DFT results

formula, space group, system, functional, remark, result
pristine rhodium (111) substrate, -, "F atom (bonded to Mo, and to Rh of the surface; one of 4 alike) of intact adsorbed MoF6, coverage 1.01 per nm²", r²SCAN ΔSCF on r²SCAN+rVV10 geometries, not checked against measurements, "F 1s binding energy plus the adsorbate-free surface's work function minus the 1s binding energy of F bonded to Mo in gaseous MoF₆ -4.92 eV; F 1s XPS shift due to initial-state effects, relative to Mo-bound F in MoF₆ vapor, after adding the work function of the surface without adsorbate -2.10 eV; final-state relaxation contribution to the F 1s chemical shift from fluorine bonded to molybdenum in the free MoF₆ molecule, vacuum-referenced by adding the adsorbate-free surface's work function -2.82 eV"
"Si(100)-(2×1), with one OH and one H on each dimer, and every OH on the same side of the row", -, "F atom (bonded to Hf; one of 4 alike) of intact adsorbed HfF4, coverage 0.85 per nm²", PBEsol ΔSCF on r²SCAN+rVV10 geometries, not checked against measurements, F 1s BE shift (reference: F attached to Hf in HfF₄ vapor) -3.21 eV
clean monoclinic HfO₂(-111) surface, -, "F atom (bonded to 2 Hf of the surface) of reacted NF3 (split into NO (with O from the slab, with no bond to the surface) and 3 × F (on Hf)), coverage 0.76 per nm²", HSE06 ΔSCF on r²SCAN+rVV10 geometries, not checked against measurements; other products may be lower, F 1s BE shift (reference: F attached to N in NF₃ vapor) -4.48 eV
clean anatase-TiO₂(101) slab, -, "F atom (in F5Mo; bonded to Mo; F-Mo 1.85 Å) of reacted MoF6 (split into F5Mo (on O and Ti) and F (on Ti)), coverage 0.86 per nm²", r²SCAN ΔSCF on r²SCAN+rVV10 geometries, not checked against measurements; other products may be lower, "F 1s BE shift (reference: F attached to Mo in MoF₆ vapor) -2.82 eV; initial-state component of the F 1s binding energy shift with respect to F bound to Mo in gaseous MoF₆ -1.32 eV; electronic relaxation part of the fluorine 1s XPS shift, referenced to F attached to Mo in MoF₆ vapour -1.50 eV"
clean NiAl(110), -, "F atom (bonded to Al of the surface) of reacted CF (split into C (on Al and Ni) and F (on Al)), coverage 1.08 per nm²", PBEsol ΔSCF on r²SCAN+rVV10 geometries, not checked against measurements; other products may be lower, F 1s binding energy plus the adsorbate-free surface's work function minus the 1s binding energy of F bonded to H in gaseous HF -6.05 eV
wurtzite ZnO, P63mc, "Cu on Zn's site next to F on O's site, charge 0, atom: F with 3 Zn at 2.06 to 2.08 Å, part of the defect", HSE06 ΔSCF on r²SCAN geometries, "such values missed their lab check, which had only other elements", F 1s XPS chemical shift vs. F on the O site (q = +1) -0.81 eV
Mo(110) with one threefold-site O atom per two top-layer Mo atoms (2×1 periodicity), -, "F atom (bonded to Si; F-Si 1.61 Å) of intact adsorbed SiF4, coverage 0.89 per nm²", RPBE ΔSCF on r²SCAN+rVV10 geometries, "not checked against measurements; partly dissociated, with a bond stretched by over 18%; at best metastable, as a reacted form is lower", F 1s binding energy plus the adsorbate-free surface's work function minus the 1s binding energy of F bonded to Si in gaseous SiF₄ -4.00 eV
pristine iridium (111) substrate, -, "F atom (bonded to C; one of 3 alike) of intact adsorbed CF3, coverage 0.98 per nm²", RPBE ΔSCF on r²SCAN+rVV10 geometries, not checked against measurements, F 1s binding energy plus the adsorbate-free surface's work function minus the 1s binding energy of F bonded to H in gaseous HF -3.41 eV
1 ML H(fcc)/Ru(0001), -, "F atom (in CHF3, which has no bond to the surface; bonded to C; one of 3 alike) of reacted CF3 (turned into CHF3 (with H from the slab, with no bond to the surface)), coverage 0.99 per nm²", r²SCAN ΔSCF on r²SCAN+rVV10 geometries, not checked against measurements; other products may be lower, "F 1s binding energy plus the adsorbate-free surface's work function minus the 1s binding energy of F bonded to H in gaseous HF -1.66 eV; F 1s XPS shift due to initial-state effects, relative to H-bound F in HF vapor, after adding the work function of the surface without adsorbate 1.26 eV; final-state relaxation contribution to the F 1s chemical shift from fluorine bonded to hydrogen in the free HF molecule, vacuum-referenced by adding the adsorbate-free surface's work function -2.92 eV"
pristine tungsten (110) substrate, -, "F atom (in F5Mo; bonded to Mo, and to W of the surface; one of 4 alike) of the adsorbed product of the step MoF6 → MoF5* + F*, coverage 0.88 per nm²", RPBE ΔSCF on r²SCAN+rVV10 geometries, not checked against measurements; the product may have lower forms, F 1s binding energy plus the adsorbate-free surface's work function minus the 1s binding energy of F bonded to Mo in gaseous MoF₆ -4.17 eV
distorted form of the adsorbate-free c-TaN(100) surface, -, "F atom (bonded to Mo, and to Ta of the surface; one of 4 alike) of intact adsorbed MoF6, coverage 0.65 per nm²", RPBE ΔSCF on r²SCAN+rVV10 geometries, "not checked against measurements; the thin slab distorts; the surface is metastable, as it has a lower form; the slab is probably too thin, so it may be 0.4 eV off; at best metastable, as a reacted form is lower", F 1s binding energy plus the adsorbate-free surface's work function minus the 1s binding energy of F bonded to Mo in gaseous MoF₆ -4.92 eV
monoclinic ordered Hf₀.₅Zr₀.₅O₂, "Pc, monoclinic", "fluorine–carbon complex (F_O–C_O), polar orthorhombic phase, Hf and Zr in alternate (001) planes, charge +1, on the O site with 2 Zr at 2.04 to 2.16 Å and 1 Hf at 2.13 Å and the O site with 2 Hf at 2.04 to 2.13 Å and 1 Zr at 2.17 Å, atom: F with 2 Hf at 2.14 to 2.21 Å, 1 Zr at 2.46 Å and 4 O at 2.53 to 2.75 Å, part of the defect", PBEsol ΔSCF on r²SCAN geometries, "such values missed their lab check, which had only other elements", F 1s XPS chemical shift vs. F on the O site (q = +1) -0.28 eV
"hydroxylated α-Al2O3(0001), with 15.3 bridging OH per nm²", -, "F atom (bonded to B; accepting 2 H bonds from O; one of 3 alike) of intact adsorbed BF3, coverage 0.73 per nm²", PBEsol ΔSCF on r²SCAN+rVV10 geometries, not checked against measurements, F 1s BE shift (reference: F attached to B in BF₃ vapor) -4.21 eV
amorphous InGaZnO₄ surface with OH at an areal density of 6.9 nm⁻², -, "F atom (in F6Mo; bonded to Mo, and to In of the surface; one of 2 alike) of reacted MoF6 (turned into F6MoO (with O from the slab, on In and Zn)), coverage 0.86 per nm²", PBEsol ΔSCF on r²SCAN+rVV10 geometries, "not checked against measurements; one small patch, and a learned potential made the glass; the surface is metastable, as it has a lower form; other products may be lower", F 1s BE shift (reference: F attached to Mo in MoF₆ vapor) -3.57 eV
gallium mononitride, -, "fluorine–magnesium complex (Fᵢ–Mg_Ga), charge -2, atom: F with 1 Mg at 1.88 Å, 2 Ga at 1.99 Å and 6 N at 2.34 to 2.45 Å, part of the defect", HSE06 ΔSCF on r²SCAN geometries, "such values missed their lab check, which had only other elements", F 1s XPS chemical shift vs. F on the N site (q = +2) -4.19 eV
"bare, unpassivated NiSi(010) (space group No. 62, Pnma setting, b shortest)", -, "F atom (bonded to W; F-W 1.83 Å; one of 2 alike) of intact adsorbed WF6, coverage 0.89 per nm²", r²SCAN ΔSCF on r²SCAN+rVV10 geometries, "not checked against measurements; the thin slab distorts; the surface is metastable, as it has a lower form; partly dissociated, with a bond stretched by over 18%; at best metastable, as a reacted form is lower", "F 1s binding energy plus the adsorbate-free surface's work function minus the 1s binding energy of F bonded to W in gaseous WF₆ -3.55 eV; F 1s XPS shift due to initial-state effects, relative to W-bound F in WF₆ vapor, after adding the work function of the surface without adsorbate -0.78 eV; final-state relaxation contribution to the F 1s chemical shift from fluorine bonded to tungsten in the free WF₆ molecule, vacuum-referenced by adding the adsorbate-free surface's work function -2.77 eV"